Pca2₁ HfO2 with Zr on 50% of cation sites, the dopants filling neighbouring cation planes one after another along b, unstrained Hf16Zr16O64 supercell by LDA → average clamped static dielectric constant 22.8, κ along the long axis a (static, fixed strain) 20.1, b-axis static k value at fixed strain 25.1, clamped static relative permittivity along the polar axis c 23.2
Ruddlesden-Popper Sr3Ti2O7 with 1 La for Sr and 1 Sc for Ti in 2 formula units, lowest arrangement found, stress-free, space group P1, the ideal Ruddlesden-Popper cell's axes a ≤ b, single domain at 0 K and fixed strain by r²SCAN+rVV10 with PBEsol's Born charges and ε∞ (remark: this method missed its lab check; the cell is polar, so this may be a frozen ferroelectric's response) → mean zero-frequency dielectric permittivity ε(0) 58.2, a-axis static dielectric constant 88.4, total (electronic + ionic) dielectric constant along b 62.4, static k value in the c direction 23.8
polar o-ZrO2 (Pca21) with 12.5% Al on the cation sublattice, 3.12% compensating vacancies on the O sublattice and sequential dopant filling of neighboring cation planes normal to the a axis, unstrained Zr28Al4O62 supercell by HSE06 (remark: the polar phase is strongly distorted; the cell is held, and may deform if free; linear only in small fields) → average clamped static dielectric constant 39.9, κ along the long axis a (static, fixed strain) 20.4, b-axis static k value at fixed strain 31.0, clamped static relative permittivity along the polar axis c 68.4
tetragonal (P42/nmc) HfO2 doped with 6.25 at.% Ce (cation basis), on a (111) polar-phase template at +3% epitaxial strain, in its own energetically favored orientation, one Hf30Ce2O64 quasirandom configuration by r²SCAN (remark: the same calculation in r2SCAN+rVV10 missed its lab check; the tetragonal cell is distorted, and is tetragonal only on average) → average clamped static dielectric constant 25.0, static permittivity normal to the film at fixed strain, with its fourfold axis at about 55° to the film's normal 23.6, lowest principal clamped static permittivity ε^S 19.6, median principal value of the static relative permittivity tensor, constant strain 27.1, maximum principal value of the clamped static dielectric tensor (constant strain) 28.3
ZrO2 with the monoclinic P21/c structure, Tm acceptors on 12.5% of the cation sublattice, O-site vacancies (3.12%) providing charge compensation, zero pressure, one Zr28Tm4O62 SQS by r²SCAN → average clamped static dielectric constant 19.0, lowest principal clamped static permittivity ε^S 16.6, median principal value of the static relative permittivity tensor, constant strain 19.4, maximum principal value of the clamped static dielectric tensor (constant strain) 21.1
monoclinic (P21/c) HfO2 with Ti on 6.25% of the cation sites, clamped to the polar phase's (111) plane at +1% biaxial strain, in its own lowest orientation, one quasi-random Hf30Ti2O64 cell by PBEsol (remark: not checked against measurements; the monoclinic phase is strongly distorted) → average clamped static dielectric constant 32.1, εzz(0) at fixed strain, z along the film normal, long axis ≈55° and twofold axis ≈55° from z, z within its acute angle 22.9, mean optical dielectric constant 5.05, lowest principal clamped static permittivity ε^S 17.4, median principal value of the static relative permittivity tensor, constant strain 27.2, maximum principal value of the clamped static dielectric tensor (constant strain) 51.5
polar o-HfO2 with 3.12% of the cations replaced by Ca and 1.56% of the O sites left vacant as compensation, (001)-oriented film at -3% biaxial strain, single Hf31CaO63 special quasirandom structure by r²SCAN+rVV10 (remark: not checked against measurements) → average clamped static dielectric constant 19.1, static relative permittivity εr along the film normal at constant strain 21.1, mean optical dielectric constant 4.70, κ along the long axis a (static, fixed strain) 16.9, b-axis static k value at fixed strain 19.5, clamped static relative permittivity along the polar axis c 21.1
tetragonal (P42/nmc) ZrO2 with Er on 6.25% of the cation sites and compensating vacancies on 1.56% of the O sites, clamped to the polar phase's (001) plane at +2% biaxial strain, in its own lowest orientation, one quasi-random Zr30Er2O63 cell by LDA (remark: the same calculation in r2SCAN+rVV10 missed its lab check; the tetragonal cell is distorted, and is tetragonal only on average) → average clamped static dielectric constant 41.5, out-of-plane static permittivity at fixed strain, fourfold axis in plane 36.7, lowest principal clamped static permittivity ε^S 19.5, median principal value of the static relative permittivity tensor, constant strain 31.9, maximum principal value of the clamped static dielectric tensor (constant strain) 73.0
ZrO2 with the monoclinic P21/c structure, In acceptors on 6.25% of the cation sublattice, O-site vacancies (1.56%) providing charge compensation, on a (001) polar-phase template at 0% epitaxial strain, in its own energetically favored orientation, one Zr30In2O63 quasirandom configuration by r²SCAN+rVV10 (remark: not checked against measurements) → average clamped static dielectric constant 19.4, static ε^S33 in the film frame, long axis along the normal and twofold axis in the plane 16.3, mean optical dielectric constant 4.86, lowest principal clamped static permittivity ε^S 16.0, median principal value of the static relative permittivity tensor, constant strain 20.8, maximum principal value of the clamped static dielectric tensor (constant strain) 21.4
12-formula-unit anatase TiO2 cell containing 2 Sc_Ti and 1 oxygen vacancy (V_O), most stable configuration found, cell and ions fully relaxed, P1 symmetry, ideal anatase axes (a ≤ b), single-domain response at fixed strain, T = 0 K by LDA (remark: the same calculation in r2SCAN+rVV10 missed its lab check; the cell is polar, so this may be a frozen ferroelectric's response) → mean zero-frequency dielectric permittivity ε(0) 32.7, a-axis static dielectric constant 35.4, total (electronic + ionic) dielectric constant along b 41.9, static k value in the c direction 20.9
polar orthorhombic (Pca21) Hf0.5Zr0.5O2 with Dy on 12.5% of the cation sites and compensating vacancies on 3.12% of the O sites, stress-free, one quasi-random Hf14Zr14Dy4O62 cell by HSE06 → average clamped static dielectric constant 24.1, κ along the long axis a (static, fixed strain) 20.2, b-axis static k value at fixed strain 24.0, clamped static relative permittivity along the polar axis c 28.0
Sr2ZrO4 (Ruddlesden-Popper), single-domain P42/ncm phase at 0 K, (001) thin film with 0% in-plane biaxial strain, axes as in the undistorted RP cell, a ≤ b, strain held fixed by PBEsol (remark: not checked against measurements) → mean zero-frequency dielectric permittivity ε(0) 23.3, out-of-plane ε(0) 15.4, a-axis static dielectric constant 27.3, total (electronic + ionic) dielectric constant along b 27.3, static k value in the c direction 15.4
P21/c monoclinic phase of HfO2 with Sc dopants on 6.25% of cation sites and Nb co-dopants on 6.25%, zero pressure, one Hf28Sc2Nb2O64 SQS by r²SCAN → average clamped static dielectric constant 18.6, lowest principal clamped static permittivity ε^S 15.1, median principal value of the static relative permittivity tensor, constant strain 19.5, maximum principal value of the clamped static dielectric tensor (constant strain) 21.3
polar o-ZrO2 with 3.12% of the cations replaced by Pb and 1.56% of the O sites left vacant as compensation, zero pressure, one Zr31PbO63 SQS by r²SCAN+rVV10 → average clamped static dielectric constant 25.5, κ along the long axis a (static, fixed strain) 22.0, b-axis static k value at fixed strain 26.6, clamped static relative permittivity along the polar axis c 28.0
polar o-ZrO2 with 6.25% of the cations replaced by Y and 1.56% of the O sites left vacant as compensation, (001)-oriented film at -1% biaxial strain, single Zr30Y2O63 special quasirandom structure by r²SCAN+rVV10 (remark: not checked against measurements) → average clamped static dielectric constant 24.5, static relative permittivity εr along the film normal at constant strain 27.9, mean optical dielectric constant 4.97, κ along the long axis a (static, fixed strain) 20.5, b-axis static k value at fixed strain 25.0, clamped static relative permittivity along the polar axis c 27.9
perovskite SrTiO3 with 4 Sr replaced by Ba in a supercell of 8 formula units, one quasi-random cell, (001) film clamped to the lattice of SrRuO3, space group P42mc, pseudocubic axes a ≤ b, single domain at 0 K and fixed strain by PBEsol (remark: the same calculation in r2SCAN+rVV10 missed its lab check; for one orientation of the dopants; the cell is polar, so this may be a frozen ferroelectric's response; omits the quantum motion that keeps real SrTiO3 non-polar) → mean zero-frequency dielectric permittivity ε(0) 304, out-of-plane ε(0) 39.9, a-axis static dielectric constant 436, total (electronic + ionic) dielectric constant along b 436, static k value in the c direction 39.9
polar orthorhombic ZrO2 (space group 29) with a cation-site Te fraction of 12.5%, zero pressure, one Zr28Te4O64 SQS by r²SCAN → average clamped static dielectric constant 30.3, κ along the long axis a (static, fixed strain) 32.1, b-axis static k value at fixed strain 31.0, clamped static relative permittivity along the polar axis c 27.9
P21/c monoclinic phase of Hf0.5Zr0.5O2 with Sc dopants on 6.25% of cation sites and Ta co-dopants on 6.25%, zero pressure, one Hf14Zr14Sc2Ta2O64 SQS by HSE06 → average clamped static dielectric constant 18.5, lowest principal clamped static permittivity ε^S 15.5, median principal value of the static relative permittivity tensor, constant strain 19.2, maximum principal value of the clamped static dielectric tensor (constant strain) 20.9
ZrO2 with the monoclinic P21/c structure, La acceptors on 6.25% of the cation sublattice, O-site vacancies (1.56%) providing charge compensation, on a (111) polar-phase template at 0% epitaxial strain, in its own energetically favored orientation, one Zr30La2O63 quasirandom configuration by LDA (remark: not checked against measurements) → average clamped static dielectric constant 21.8, static εzz at fixed strain, z along the film normal, the long axis at about 55° and the twofold axis at about 55° to z, and z within the obtuse angle 23.2, mean optical dielectric constant 5.50, lowest principal clamped static permittivity ε^S 20.4, median principal value of the static relative permittivity tensor, constant strain 21.4, maximum principal value of the clamped static dielectric tensor (constant strain) 23.8
La-doped tetragonal (P42/nmc) Hf0.5Zr0.5O2 with La on 12.5% of cation sites and compensating vacancies on 3.12% of O sites, on a (001) polar-phase template at -2% epitaxial strain, in its own energetically favored orientation, one Hf14Zr14La4O62 quasirandom configuration by r²SCAN+rVV10 (remark: this method missed its lab check; the tetragonal cell is distorted, and is tetragonal only on average) → average clamped static dielectric constant 30.7, total (electronic + ionic) out-of-plane dielectric constant at fixed strain, with the fourfold axis normal to the film 29.0, lowest principal clamped static permittivity ε^S 27.5, median principal value of the static relative permittivity tensor, constant strain 31.1, maximum principal value of the clamped static dielectric tensor (constant strain) 33.5
polar orthorhombic (Pca21) HfO2 with Pb on 6.25% of the cation sites and compensating vacancies on 3.12% of the O sites, stress-free, one quasi-random Hf30Pb2O62 cell by r²SCAN+rVV10 → average clamped static dielectric constant 21.9, κ along the long axis a (static, fixed strain) 20.3, b-axis static k value at fixed strain 22.4, clamped static relative permittivity along the polar axis c 23.2
monoclinic (P21/c) HfO2 with V on 6.25% of cation sites and N on 3.12% of anion sites, zero pressure, one Hf30V2O62N2 SQS by r²SCAN+rVV10 → average clamped static dielectric constant 18.3, lowest principal clamped static permittivity ε^S 15.5, median principal value of the static relative permittivity tensor, constant strain 19.5, maximum principal value of the clamped static dielectric tensor (constant strain) 19.8
ZrO2 (polar orthorhombic, Pca2_1) co-doped with Gd on 6.25% and Si on 3.12% of cation sites, with charge-compensating vacancies on 1.56% of the O sublattice, zero pressure, one Zr29Gd2SiO63 SQS by PBEsol → average clamped static dielectric constant 28.7, κ along the long axis a (static, fixed strain) 23.0, b-axis static k value at fixed strain 29.7, clamped static relative permittivity along the polar axis c 33.4
tetragonal HfO2 in P42/nmc with Y at 6.25% and Gd at 6.25% of the cation sites and O vacancies at 3.12% of the O sites for charge neutrality, zero pressure, one Hf28Y2Gd2O62 SQS by LDA (remark: the same calculation in r2SCAN+rVV10 missed its lab check; the tetragonal cell is distorted, and is tetragonal only on average) → average clamped static dielectric constant 29.2, lowest principal clamped static permittivity ε^S 26.5, median principal value of the static relative permittivity tensor, constant strain 30.2, maximum principal value of the clamped static dielectric tensor (constant strain) 30.9
LaScO3 with the perovskite structure, film orientation (001), biaxial strain 0%, space group Pnma (No. 62), pseudocubic frame with a ≤ b, single domain, temperature 0 K, constant strain by PBEsol (remark: not checked against measurements) → mean zero-frequency dielectric permittivity ε(0) 31.7, out-of-plane ε(0) 31.1, a-axis static dielectric constant 31.1, total (electronic + ionic) dielectric constant along b 32.9, static k value in the c direction 31.0
tetragonal (P42/nmc) Hf0.5Zr0.5O2 doped with 12.5 at.% Ce (cation basis), on a (111) polar-phase template at 0% epitaxial strain, in its own energetically favored orientation, one Hf14Zr14Ce4O64 quasirandom configuration by PBEsol (remark: the same calculation in r2SCAN+rVV10 missed its lab check; the tetragonal cell is distorted, and is tetragonal only on average) → average clamped static dielectric constant 40.6, static permittivity normal to the film at fixed strain, with its fourfold axis at about 55° to the film's normal 38.7, lowest principal clamped static permittivity ε^S 24.1, median principal value of the static relative permittivity tensor, constant strain 47.0, maximum principal value of the clamped static dielectric tensor (constant strain) 50.8
Ti-doped monoclinic ZrO2 (P21/c) with 6.25% of cation sites substituted, on a (001) polar-phase template at -3% epitaxial strain, in its own energetically favored orientation, one Zr30Ti2O64 quasirandom configuration by PBEsol (remark: not checked against measurements) → average clamped static dielectric constant 20.4, static ε^S33 in the film frame, long axis along the normal and twofold axis in the plane 16.9, mean optical dielectric constant 5.48, lowest principal clamped static permittivity ε^S 16.6, median principal value of the static relative permittivity tensor, constant strain 21.6, maximum principal value of the clamped static dielectric tensor (constant strain) 23.0
monoclinic (P21/c) ZrO2 with Y on 12.5% of the cation sites and Nb on 12.5% of the cation sites, stress-free, one quasi-random Zr24Y4Nb4O64 cell by HSE06 → average clamped static dielectric constant 20.7, lowest principal clamped static permittivity ε^S 16.9, median principal value of the static relative permittivity tensor, constant strain 21.4, maximum principal value of the clamped static dielectric tensor (constant strain) 23.8
tetragonal (P42/nmc) Hf0.5Zr0.5O2 doped with 6.25 at.% Sn (cation basis), zero pressure, one Hf15Zr15Sn2O64 SQS by HSE06 (remark: the same calculation in r2SCAN+rVV10 missed its lab check; the tetragonal cell is distorted, and is tetragonal only on average; functionals disagree widely) → average clamped static dielectric constant 33.9, lowest principal clamped static permittivity ε^S 18.3, median principal value of the static relative permittivity tensor, constant strain 38.1, maximum principal value of the clamped static dielectric tensor (constant strain) 45.3
anatase TiO2 with 1 Si for Ti in 8 formula units, (101) film at 0% biaxial strain, space group P-42m, the ideal anatase cell's axes, single domain at 0 K and fixed strain by PBEsol (remark: the same calculation in r2SCAN+rVV10 missed its lab check) → mean zero-frequency dielectric permittivity ε(0) 38.8, out-of-plane ε(0) 42.9, a-axis static dielectric constant 45.6, total (electronic + ionic) dielectric constant along b 45.6, static k value in the c direction 25.2
anatase TiO2 with 1 Sc for Ti and 1 P for Ti in 8 formula units, lowest arrangement found, stress-free, space group Cm, the ideal anatase cell's axes a ≤ b, single domain at 0 K and fixed strain by LDA (remark: the same calculation in r2SCAN+rVV10 missed its lab check) → mean zero-frequency dielectric permittivity ε(0) 26.2, a-axis static dielectric constant 31.5, total (electronic + ionic) dielectric constant along b 28.4, static k value in the c direction 18.8
polar o-Hf0.5Zr0.5O2 with 3.12% of the cations replaced by Ba and 1.56% of the O sites left vacant as compensation, zero pressure, one Zr16Hf15BaO63 SQS by LDA → average clamped static dielectric constant 23.2, κ along the long axis a (static, fixed strain) 20.6, b-axis static k value at fixed strain 24.6, clamped static relative permittivity along the polar axis c 24.3